tetragonal Mn4YLaSi4 (#123), neutral point defect Si_{Mn}, 30-atom cell, μ_i = μ_i(pure element) / LDA (remark: doubtful: it includes the strain energy of another functional's geometry) / formation energy 0.41 eV
cubic IrScBa2O6 (#225), neutral point defect Va_{O}, 30-atom cell, μ_i = μ_i(pure element) / r2SCAN+rVV10 (remark: doubtful: it includes the strain energy of another functional's geometry) / formation energy 4.00 eV
tetragonal Pd9ZrLa2 (#123), neutral point defect Va_{Pd} (site 4 of 4), 24-atom cell, μ_i = μ_i(pure element) / GGA-PBEsol / formation energy 1.89 eV
triclinic ZrHf7N8 (#2), neutral point defect Va_{Hf} (site 4 of 4), 32-atom cell, μ_i = μ_i(pure element) / r²SCAN / formation energy 1.38 eV
Mo4Pt3Ag (Cmm2), neutral Ag vacancy, 32-atom cell, from the pure elements / HSE (remark: doubtful: it includes the strain energy of another functional's geometry) / formation energy 1.29 eV
tetragonal CuPd14Mn (#123), neutral point defect Va_{Pd} (site 3 of 5), 32-atom cell, μ_i = μ_i(pure element) / MS0 (remark: doubtful: it includes the strain energy of another functional's geometry) / formation energy 1.62 eV
orthorhombic KRb4I5 (#71), neutral point defect Va_{Rb} (site 2 of 2), 30-atom cell, μ_i = μ_i(pure element) / PET-OMat-S (machine-learned potential) / formation energy 2.73 eV
HfZrZn2 (P4/mmm), neutral Hf vacancy, 32-atom cell, from the pure elements / r2SCAN+SOC / formation energy 2.20 eV
MgGaSnN3 (Cc), neutral Mg-on-Sn antisite, 36-atom cell, from the pure elements / r2SCAN+rVV10 (remark: doubtful: it includes the strain energy of another functional's geometry) / formation energy 1.94 eV
vacancy-ordered double perovskite Cs2TeCl6, neutral point defect Va_{Cl}, 36-atom cell, μ_i = μ_i(pure element) / r²SCAN / formation energy 2.01 eV
MnCo7 (Fm-3m), neutral He interstitial, 32-atom cell, Co-rich / r²SCAN (remark: doubtful) / formation energy 4.77 eV
tetragonal Ir4La2GeAs3 (#115), neutral point defect Va_{La}, 30-atom cell, μ_i = μ_i(pure element) / GGA-PBEsol / formation energy 4.78 eV
CsKIn2I4 (P2/m), neutral Cs-on-K antisite, 32-atom cell, from the pure elements / r2SCAN+rVV10 (remark: doubtful: it includes the strain energy of another functional's geometry) / formation energy -0.30 eV
monoclinic GaIn4As5 (#8), neutral point defect Va_{In} (site 4 of 4), 30-atom cell, μ_i = μ_i(pure element) / MS1 (remark: doubtful: it includes the strain energy of another functional's geometry) / formation energy 3.37 eV
orthorhombic LiK2Sb (#63), neutral point defect Va_{Sb}, 32-atom cell, μ_i = μ_i(pure element) / HSE (remark: doubtful: it includes the strain energy of another functional's geometry) / formation energy 3.39 eV
monoclinic Zn2Ag5Mg5 (#12), neutral point defect Va_{Ag} (13-fold site), 36-atom cell, μ_i = μ_i(pure element) / optB88-vdW (remark: doubtful: it includes the strain energy of another functional's geometry) / formation energy 0.66 eV